First-principles data

| Formula | System | Functional | Remark | Result |
|---|---|---|---|---|
| amorphous Ta2O5 with 4.7 OH per nm² | reaction [C4H9O3P]H* + Ru(EtCp)2 → [C4H9O3P]Ru(EtCp)* + EtCpH (Ru(EtCp)2 = bis(ethylcyclopentadienyl)ruthenium) at a full inhibitor layer of butylphosphonic acid (bound by BuPO3H2 + OH* → PC4H10O3* + H2O; 4.7 per nm²), 1.27 nm² cell, gas at 10 Pa | transition-state theory on rev-vdW-DF2//r2SCAN+rVV10 | not checked against measurements; from a constrained structure, not a true saddle; one patch of a glass that a learned potential made; the final products' energy is unknown; the slab has a lower form; with estimated vibrations | lg(r_net / s⁻¹) per site, competing pathways excluded, T = 150 °C -68.3; lg(r_net / s⁻¹) per site, competing pathways excluded, T = 250 °C -55.7; lg(r_net / s⁻¹) per site, competing pathways excluded, T = 350 °C -47.1 |
| gaseous Sc(MeCp)3 | N2 bath gas at 100 Pa, reactant at 10 Pa | unimolecular rate theory on CCSD(T)//PBE0-D3(BJ) | the same calculation in ωB97M-V missed its lab check on main-group rates; faster routes may be missing | log10 of an upper bound on the summed rates of all one-step unimolecular decomposition channels in s⁻¹ at 100 °C -12.6; log10 of an upper bound on the summed rates of all one-step unimolecular decomposition channels in s⁻¹ at 200 °C -7.2; log10 of an upper bound on the summed rates of all one-step unimolecular decomposition channels in s⁻¹ at 300 °C -3.7; log10 of an upper bound on the summed rates of all one-step unimolecular decomposition channels in s⁻¹ at 400 °C -1.3; T(k_tot,upper = 0.01 s⁻¹) for one-step unimolecular decomposition 365 °C |